Computed values

amorphous HfO₂ surface with an OH density of 6.7 nm⁻², reaction Hf(NMe2)4 → HfC8H24N4(H)* (in which the surface's O-H bond parts, with what it took from the surface in brackets; Hf(NMe2)4 = tetrakis(dimethylamido)hafnium) at a full inhibitor layer of imidazole (bound by imidazole + OH* → C3H3N2* + H2O; 3.3 per nm²), less one molecule per cell,, 1.19 nm² cell, gas at 10 Pa
functional: transition-state theory on rev-vdW-DF2//r2SCAN+rVV10
remark: not checked against measurements; from a constrained structure, not a true saddle; one patch of a glass that a learned potential made; the product can fall back, so it assumes a further step that takes 1 s; with estimated vibrations
log10 of the net rate per site in s⁻¹, ignoring competing reactions (150 °C): 0.3
log10 of the net rate per site in s⁻¹, ignoring competing reactions (250 °C): -3.8
log10 of the net rate per site in s⁻¹, ignoring competing reactions (350 °C): -6.5